Simulation summary

Calculations on InGaZnO$_4$ (amorphous, quench rate = 270 K/ps) (undefected host, quenched structure no. 3) with LAK ΔSCF on r²SCAN geometries (remark: such values missed their lab check; a learned potential made the glass) yield a change in the mean O 1s − In 3d binding energy difference relative to crystalline In$_2$O$_3$ of 0.08 eV, a Δ(ΔBE) vs. crystalline β-Ga$_2$O$_3$ (mean O 1s BE minus mean Ga 2p BE) of -0.29 eV and a change in the mean O 1s − Zn 2p binding energy difference relative to crystalline ZnO of -0.29 eV.